First-principles data

AgCuGa<sub>2</sub>O<sub>4</sub> (space group P-6m2)
functional: DFT (PBEsol)
remark: doubtful
hole effective mass (harmonic mean over directions): 4.792 m_0

CdAlGaS4 (space group P2), +1% uniaxial strain along [100]
functional: HSE06@PBE
theoretical electronic band gap: 3.37 eV

ordered Hf<sub>0.25</sub>Ti<sub>0.75</sub>O<sub>2</sub> (space group C2/m), +1.2% biaxial strain in the (001) plane
functional: GFN1-xTB (tight binding)
mean atomic volume: 9.8 Å3/atom

gallium phosphide (space group P6<sub>3</sub>/mmc), at 1.5 GPa
functional: rev-vdW-DF2
electronic DOS in a window of about ±0.2 eV centered on the Fermi energy: 0.126 states/eV per atom
Hill shear modulus: 15.22 GPa
VRH-averaged elastic modulus E: 41.32 GPa
stiffness matrix element C11: 176.9 GPa
stiffness matrix element C12: 123.2 GPa
stiffness matrix element C13: 7.47 GPa
observed: GaP (F-43m) at ambient pressure: shear modulus 56.5 GPa, Young's modulus 140 GPa

SnSi7 (space group P-43m)
functional: HSE06 hybrid DFT
theoretical lowest direct band-gap energy E<sub>dir</sub>: 0.873 eV

ordered PbS<sub>0.75</sub>Se<sub>0.125</sub>Te<sub>0.125</sub> (space group R-3m)
functional: PET-OMAD-S (machine-learned potential)
mean atomic volume: 26.9 Å3/atom

ordered Si<sub>0.25</sub>Ge<sub>0.75</sub> (space group P3m1), -1.5% biaxial strain in the (0001) plane
functional: DFT (PBE)
theoretical electronic band gap: 0.21 eV

PbSi<sub>2</sub>N<sub>4</sub> (space group Pm)
functional: WC
remark: doubtful: it includes the strain energy of another functional's geometry
formation energy from the elements: -0.35 eV/atom